amorphous SiO₂ surface at a coverage of 4.1 Si-CH₃ groups per nm², O atom (in C5H10O2; bonded to C, and to Si of the surface) of reacted tBuCOOH (turned into C6H13O2 (with CH3 from the slab, on Si)), adsorbate coverage of 0.69 per nm² by HSE06 ΔSCF on r²SCAN+rVV10 geometries (remark: not checked against measurements; one small patch, and a learned potential made the glass; other products may be lower) -> core-level O 1s binding-energy shift (relative to O bonded to C in gaseous tBuCOOH) -1.08 eV
bare TiN(100), surface Ti atom (bonded to 5 N, and to N of the adsorbate; level with the adsorbate-free surface's top heavy atom; one of 3 alike) beside intact adsorbed Ta(NMe2)5, coverage 0.86 per nm² by RPBE ΔSCF on r²SCAN+rVV10 geometries (remark: its lab check passed, but had no case like this; its calibration, in a metal, may not carry over) -> BE(Ti 2p3/2) relative to the Fermi edge with single-line experimental calibration 454.90 eV
(0001)-oriented β-Si₃N₄ covered by OH and NH species at respective areal densities of 6.0 and 6.0 per nm², etch step (*N)2(*NH)SiF + H2O(g) → (*N)2SiF(OH)···*NH2 (H2O adding across the Si-N back bond (to *NH)), simulation box with 1.50 nm² in-plane area by transition-state theory on r²SCAN+rVV10 (remark: this method missed its lab check on barriers; the surface is metastable, as it has a lower form) -> log₁₀ of the barrier-crossing rate (s⁻¹ per free site) from the gas phase at 25 °C and 1 Torr -18.7, log₁₀ of the barrier-crossing rate (s⁻¹ per free site) from the gas phase at 250 °C and 1 Torr -9.9, log₁₀ of the barrier-crossing rate (s⁻¹ per free site) from the gas phase at 600 °C and 1 Torr -5.1, base-10 logarithm of the first-order rate constant in s⁻¹ for reaction of the adsorbed reactant at 25 °C -17.5, base-10 logarithm of the first-order rate constant in s⁻¹ for reaction of the adsorbed reactant at 250 °C -4.8, base-10 logarithm of the first-order rate constant in s⁻¹ for reaction of the adsorbed reactant at 600 °C 1.9
SiH₄/wz-ZnO(101̄0) (clean), molecular adsorption, coverage 0.75 nm⁻² by rev-vdW-DF2//r²SCAN+rVV10 (remark: not checked against measurements; at best metastable, as a reacted form is lower in r2SCAN+rVV10) -> energy of adsorption, negative when adsorption is favorable -0.44 eV
HF on AlN(101̄0) with full NH₂ coverage of the top Al atoms and full H coverage of the top N atoms (one per atom), coverage 1.08 per nm², reacted: split into F (unbound) and H (on N), 1 F-H bond opened by r²SCAN+rVV10 -> total Bader charge of the atoms originally in the adsorbate -0.27 e, adsorption-induced vacuum level shift 0.40 eV
diamond cubic Si (Fd3̄m, No. 227), Y_Si center, total magnetization (μB): 0 for q = +1, 1 for q = 0 by DFT-HSE06 (remark: other motions may carry the capture; such barriers missed their lab check, and real ones can be far lower) -> E_b (Marcus), electron capture, q = +1 0.51 eV
CH₃CH₂CHC on the (101̄5) surface of ruthenium by rev-vdW-DF2 -> net charge of the adsorbed species by Bader analysis -0.65 e, ΔΦ_ads at an area of 1.35 nm² per adsorbate -0.29 eV, highest unscaled harmonic adsorbate frequency ω_max 3012 cm⁻¹
B2 RuHf (Pm3̄m, No. 221), after r2SCAN structural relaxation by DFT-r2SCAN -> areal ballistic conductance for transport normal to the (001) plane 0.327 ×10¹⁵ S/m², areal ballistic conductance for transport normal to the (110) plane 0.323 ×10¹⁵ S/m², areal ballistic conductance for transport normal to the (111) plane 0.321 ×10¹⁵ S/m²